First-principles data

We ran DFT (PBEsol) on Sc3CoAl [P6_3/mmc] and found that its mean atomic volume is 19.5 A^3/atom.
We ran TPSSh on SrBi2TiO6 [R3] (at 6 GPa) and found that its calculated energy gap is 3.65 eV.
When Cs2UO4 [I4/mmm] (+0.75% biaxial strain in the (001) plane) is calculated with HSE06 hybrid DFT, the calculated energy gap is 3.68 eV.
When Zr3TiS8 [R-3m] (at 3 GPa) is calculated with r²SCAN0, the calculated minimum direct band gap is 1.790 eV.
When Yb3InC [Pm-3m] (-1.5% uniaxial strain along [111], other dimensions held) is calculated with CHGNet 0.3.0 (machine-learned potential), the strain-induced change in total energy is 1.327 meV per atom and the applied uniaxial stress (σ > 0 for tension) is -1.084 GPa.
When Lu3YO6 [R-3] is calculated with r2SCAN meta-GGA, the mean atomic volume is 14.3 A^3/atom.
When CaInSn [P6_3/mmc] (at 2 GPa) is calculated with HISS, the mean atomic volume is 25.7 A^3/atom.
We ran r2SCAN meta-GGA on V2MoFe [Fm-3m] and found that its lattice parameter a is 5.903 Å, its volumetric mass density is 8.193 g/cm^3 and its nearest-neighbor distance averaged over all atoms is 2.556 Å.
We ran r2SCAN meta-GGA on CoNiAg2 [P-6m2] and found that its bulk elastic modulus is 134 GPa.
When YFe2C2 [I4/mmm] is calculated with DFT (PBEsol), the DOS within ~0.2 eV of EF is 0.517 states/eV per atom, the isotropic shear modulus μ (Hill approximation) is 103.0 GPa, the aggregate Young's modulus Y (VRH) is 259.0 GPa, the second-order elastic constant C11 is 357.7 GPa, the second-order elastic constant C12 is 90.87 GPa and the second-order elastic constant C13 is 118.2 GPa.
When C5H9NO6S [P-1] (+1.5% uniaxial strain along [001]) is calculated with rVV10, the calculated energy gap is 2.95 eV.
We ran HISS+SOC on PbSeS [P4/mbm] and found that its calculated minimum direct band gap is 1.011 eV.